Calculated properties

| compound | space group | system | method | remark | result |
|---|---|---|---|---|---|
| W2MoCo | R-3m | - | HSE06 hybrid DFT | doubtful: it includes the strain energy of another functional's geometry | ΔHf 0.46 eV/atom |
| Zr3Bi2As | Cmcm | - | r2SCAN+SOC | - | electronic density of states near the Fermi level (within about 0.4 eV) 0.515 states/eV per atom |
| SnS2 | P21/c | -1% biaxial strain in the (100) plane | rev-vdW-DF2 | - | E_strain 0.853 meV per atom; direction-averaged in-plane stress σip (positive for tension) -0.407 GPa |
| beta-Mo2N | - | +0.8% strain applied along the [110] axis | GGA-PBEsol | - | reflectance R at λ = 589 nm 58.05 %; RI at 589 nm 4.461; imaginary part of the refractive index at 589 nm 3.565; RI at 193 nm 1.416; imaginary part of the refractive index at 193 nm 2.550 |
| Mn5Ni | Pmmm | - | MEAM (force field) | - | wavenumber of the lowest-lying optical phonon at the Brillouin zone centre (negative if imaginary) -84.50 1/cm |
| Y4SeTe2 | R-3m | - | SG4 | - | electronic density of states near the Fermi level (within about 0.2 eV) 0.882 states/eV per atom |
| LaZnAlGaSn | P4mm | - | PET-OMAD-S (machine-learned potential) | without LO-TO splitting | ω_max(Γ) 268 1/cm |
| Ga3AlAs3Sb | R3m | (0001) plane strained biaxially by -1.2% | HSE06 hybrid DFT | - | cell volume per atom 23.9 Å³/atom |